Compound	Space group	Theory	Growth of the moments for 1% more volume [%]
Co2B	I4/mcm	r²SCAN	0.72